Calculations on the reaction Zn-O + NH3 → Zn-NH2 + H-O of one molecule with one Zn-O bond in ZnSnO3 glass (at a typical 2.09 Å Zn–O bond (attacked Zn with CN = 4 to O, leaving O bound to 2 Sn + 1 Zn, angles 95° and 140° to the bond), initial state with the molecule next to it) with r2SCAN+rVV10 (remark: a learned potential made the glass; other bonds change too) yield a distance from the attacked Zn to the leaving O of 3.27 Å, a distance from the attacked Zn to the molecule's N of 2.01 Å, a distance from the molecule's N to the transferred H of 1.04 Å and a distance from the leaving O to the transferred H of 1.63 Å.